First-principles data

tetragonal WO3 (space group P4/ncc, tetragonal), Ni_W, x_Ni = 25%
functional: r²SCAN+rVV10
net spin moment of the cell: 2 μB
largest spin moment on one atom: 0.958 μB

Y2NCl3 (space group Pbcn), O substituting for Cl (3-fold site), 1 in 12
functional: PBEsol
net spin moment of the cell: 1 μB
largest spin moment on one atom: 0.389 μB

CdAl2SnO6 (space group R3, rhombohedral), Va_Cd^0, supercell of 40 atoms
functional: PBEsol+SOC
net spin moment of the cell: 1.999 μB
largest spin moment on one atom: 0.284 μB
largest orbital moment on one atom, in size: 0.004 μB

CaNi4O8 (space group R-3m), P substituting for O (site 2 of 2), 3.12% P
functional: r2SCAN
net spin moment of the cell: 6.934 μB
largest spin moment on one atom: 1.681 μB

Mg3BN3 (space group P4/mmm, tetragonal), Au_Mg (5-fold site), site fraction 1/24
functional: PBEsol
remark: doubtful
net spin moment of the cell: 1 μB

CrIr7 (space group Fm-3m, cubic), Pt_Ir (next to 12 Ir), site fraction 1/28
functional: r2SCAN
remark: doubtful
net spin moment of the cell: 8.303 μB

MgZn2S3 (space group P31m, trigonal), P_S (next to 4 Zn), site fraction 1/18
functional: LDA
remark: doubtful: the moment doesn't fit the electron count, so bands are partly filled on this k-mesh
net spin moment of the cell: 0.528 μB
largest spin moment on one atom: 0.201 μB

Ba3InSe4Cl (space group I4/mcm, tetragonal), Va_Ba^0 (9-fold site), supercell of 36 atoms
functional: DD-PBE0
remark: doubtful
net spin moment of the cell: 2 μB

KBrF4 (space group I4/mcm, tetragonal), Se_F, site fraction 1/16
functional: PBEsol
net spin moment of the cell: 1 μB
largest spin moment on one atom: 0.463 μB

BeV2O6 (space group C2, monoclinic), N_O (site 3 of 3), x_N = 2.78%
functional: r²SCAN+D3(BJ)
net spin moment of the cell: 1 μB
largest spin moment on one atom: 0.674 μB

FePS (space group P21/c, monoclinic), Si_P, x_Si = 12.5%
functional: r²SCAN+rVV10
net spin moment of the cell: 1 μB
largest spin moment on one atom: 1.071 μB

wadsleyite-type Zn2SiO4, Mn_Si, site fraction 1/4
functional: r²SCAN+rVV10
net spin moment of the cell: 3 μB
largest spin moment on one atom: 2.468 μB

beta-Al2TiO5 (space group Cmcm, orthorhombic), Cr_Al, x_Cr = 12.5%
functional: PBEsol
net spin moment of the cell: 3 μB
largest spin moment on one atom: 2.342 μB

Tl2Cr2PbO8 (space group R-3m, rhombohedral), Co_Cr, site fraction 1/4
functional: PBEsol
net spin moment of the cell: 1 μB
largest spin moment on one atom: 0.446 μB

zircon (ZrSiO4), As_O, site fraction 1/32
functional: r²SCAN+D3(BJ)-ATM
net spin moment of the cell: 1 μB
largest spin moment on one atom: 0.332 μB

B4PAsSb2 (space group R3m), neutral Sb vacancy (site 2 of 2), 32-atom cell
functional: LDA
remark: doubtful: the moment doesn't fit the electron count, so bands are partly filled on this k-mesh
net spin moment of the cell: 0.684 μB
largest spin moment on one atom: 0.514 μB